DFT results

Os [P63/mmc], (10-10) surface, 9.4 Å film; GGA-PBEsol; electron work function: 5.14 eV [expt.: work function 5.34 eV (single crystal, (10-10) face)]
ZnPS3 [C2/m], sheet, 3 layers; PBE+D3(BJ); average nearest-neighbor distance: 2.142 angstrom; vertical distance between the top and bottom atoms: 16.02 angstrom; average spacing between adjacent layers: 6.397 angstrom
ordered TiGe₀.₂₅Si₁.₇₅ [C2], neutral O interstitial (Oᵢ), 24-atom supercell, referenced to the pure elements; GGA-PBEsol; energy of formation: -0.99 eV
NaCl-type AgCl(110) surface, film thickness 21.2 Å; GGA-PBE (remark: doubtful: it includes the strain energy of another functional's geometry); γ_surf: 0.23 J m-2